Simulation summary

Compound	System	Method	Remark	Result
InGaZnO₄ (amorphous, quench rate = 270 K/ps)	O atom (bonded to 1 In and 2 Ga; 3.42 Å from the defect) at an O vacancy (charge 0; the missing O was bonded to 1 In and 2 Zn; nearest metals Zn at 1.4 Å, In at 1.7 Å, Zn at 1.8 Å, In at 3.2 Å and Zn at 3.5 Å)	HSE06 on r²SCAN geometries	such values missed their lab check; a learned potential made the glass; the structure isn't a minimum in HSE06	¹⁷O quadrupole coupling constant (C_Q) 4.62 MHz
polar orthorhombic (Pca21) Hf0.75Zr0.25O2 with uncompensated vacancies on 1.56% of the O sites	stress-free, one quasi-random Hf24Zr8O63 cell, uniform polarization reversal with the polar and spacer layers swapping roles	DFT (r2SCAN)	not checked against measurements; another path to the same state is lower	ferroelectric switching barrier 78.7 meV per formula unit
amorphous In-Ga-Zn oxide (In:Ga:Zn = 4:1:1)	In atom (bonded to 6 O; to 5 O without the defect; 2.73 Å from the defect) at an O vacancy holding two H (charge +2; as one H on metal and a hydroxyl; the missing O was bonded to 4 In; nearest metals In at 2.1 Å, In at 2.2 Å, In at 2.3 Å, In at 2.7 Å and In at 3.6 Å)	DFT (r2SCAN)	not checked against measurements; a learned potential made the glass; includes a lasting rearrangement of the glass; without the cell's charged background, about 0.2 eV higher per unit of positive charge; with the core hole its sign may differ	initial-state In 1s core-level binding energy shift relative to the In average in the defect-free film 0.21 eV; initial-state In 1s core-level shift (CLS) from the same atom's binding energy in the pristine structure 0.24 eV
gaseous OsBr3	name: osmium tribromide	ωB97M-V//ωB97X-D3(BJ)	-	proportion of Os 5d character in the extra electron's orbital in the optimised anion structure 82 %; proportion of Os 6s character in the extra electron's orbital in the optimised anion structure 17 %; r.m.s. radius of the attached electron's orbital in the geometry-optimised anion 1.3 Å
gas-phase dissociative electron attachment e⁻ + ScMe2 → ScMe⁻ + CH3	-	PBE0-D3(BJ)//ωB97X-D3(BJ)	not checked against measurements	thermodynamic energy threshold E_thr at 0 K 1.99 eV
a-In-Ga-O (cation ratio In:Ga = 1:2)	In atom (bonded to 5 O at 2.09 to 2.21 Å), defect-free, quenched sample 2	DFT (r2SCAN)	such values missed their lab check, which had only other elements; a learned potential made the glass	C_Q(¹¹⁵In) 125 MHz; asymmetry parameter η of the electric field gradient tensor 0.59
one N dopant at a first-layer Rh lattice site of the Rh(111) slab	N relaxes off the site	rev-vdW-DF2	this method missed its lab check on pure metals; metastable, as the impurity lies lower away from the site	formation energy of substitutional N at the Rh site relative to NH₃(g) − 3/2 H₂(g) and Rh(s) 2.10 eV; energy of segregation from the corresponding site 4.3 Å deep to this site (negative if favorable) -1.61 eV
hydroxyl-terminated α-Al₂O₃(0001), 15.3 bridging OH per nm²	reaction O-H* + SiMe3(NC4H8) → O-SiMe3* + pyrrolidine (first ligand exchange), 1.37 nm² cell	r²SCAN+rVV10	-	product-state bond length of the newly formed Si–O bond 1.66 Å
bare W(110) slab	reaction Si(nBu)(OH)3 → C4H11O3Si* + H* (by C-H scission; Si(nBu)(OH)3 = butyltrihydroxysilane), 1.13 nm² cell	RPBE//r²SCAN+rVV10	r2SCAN+rVV10 missed its lab check on barriers; crowded by its periodic images	apparent activation energy relative to the separated reactants 0.83 eV
the gas-phase insertion Si(CH3)3(N(CH3)2) + SiH2 → CH3N(CH3)Si(CH3)2SiH2CH3	-	ωB97M-V//ωB97X-D3(BJ)	-	enthalpy change from reactants to products at 298 K -203.7 kJ/mol; Gibbs free energy of the products relative to the reactants at 100 °C and 1 bar -146.4 kJ/mol; Gibbs free energy of the products relative to the reactants at 200 °C and 1 bar -130.4 kJ/mol; Gibbs free energy of the products relative to the reactants at 300 °C and 1 bar -114.4 kJ/mol; Gibbs free energy of the products relative to the reactants at 400 °C and 1 bar -98.4 kJ/mol
a-In-Zn-O (cation ratio In:Zn = 1:5)	O atom (bonded to 4 Zn; 2.79 Å from the defect) at an O vacancy holding one H (charge -1; as H on metal; the missing O was bonded to 4 Zn; nearest metals Zn at 1.8 Å, Zn at 1.9 Å, Zn at 2.2 Å, Zn at 2.8 Å and Zn at 3.4 Å)	HSE06 on r²SCAN geometries	such values missed their lab check; a learned potential made the glass; it may ionize in a larger cell; metals trap two of the electrons, and in HSE06 such forms are almost never as stable as charge +1	¹⁷O quadrupole coupling constant (C_Q) -1.87 MHz
amorphous multicomponent oxide with In, Ga and Zn cations in a mole ratio of 4:2:3	O atom (bonded to 2 In and 1 Zn; 2.62 Å from the defect) at an O vacancy holding two H (charge 0; as two H on metals; the missing O was bonded to 4 In; nearest metals In at 2.1 Å, In at 2.2 Å, In at 2.6 Å, In at 2.6 Å and In at 3.3 Å)	HSE06 on r²SCAN geometries	such values missed their lab check; a learned potential made the glass	¹⁷O quadrupole coupling constant (C_Q) 4.77 MHz